Calculated properties

Crystal & Space group & Case & Theory & Result \\
\hline
BiSbTe3 & - & sheet & WC & ionization energy 5.0 eV \\
rhombohedral Eu$_2$GaAl$_3$ & No. 166 & - & GGA-PBEsol & calculated E$_{gap}$ 0.0 eV \\
cubic Sr$_2$HfZrO$_6$ & No. 225 & at 15 GPa & PET-OMAD-S+D3(BJ) (machine-learned potential) & V/N 13 Å³ per atom \\
tetragonal CaCu$_2$O$_2$ & No. 141 & on the lattice of SrCu2O2 & LDA & calculated direct band gap 1.424 eV \\
rhombohedral InGa$_4$AlAs$_6$ & No. 146 & - & GGA-PBEsol & average electron effective mass 0.03 m_e \\
monoclinic In$_2$GaAl$_3$N$_6$ & No. 8 & -0.8% uniaxial strain along [010] & PBE0@PBE & calculated E$_{gap}$ 3.3 eV \\
rhombohedral Pd$_3$Bi$_2$Te$_2$ & No. 166 & - & GGA-PBEsol & ρ 10.59 g cm⁻³; nearest-neighbor distance averaged over all atoms 2.734 Å; a-axis lattice constant 5.920 Å; length of lattice vector c 15.38 Å; average of the 3 shortest interatomic distances from the Te site 2.619 Å \\
Ti5Nb2NiSi8 & Pm & - & GGA-PBEsol & V/N 15 Å³ per atom \\
rhombohedral CuZnO$_2$ & No. 166 & at 12 GPa & r²SCAN & magnetic moment 0.2 μB/atom \\
tetragonal Mn$_6$IrNiN$_2$ & No. 123 & at 10 GPa & LDA & calculated E$_{gap}$ 0.0 eV \\
monoclinic TiVO$_4$ & No. 8 & - & GGA-PBE & maximum site-projected spin moment 0.723 Bohr magnetons \\
Hf$_2$Zr$_2$Se$_3$S$_5$ & - & sheet & GGA-PBE & CBM depth below vacuum 5.2 eV \\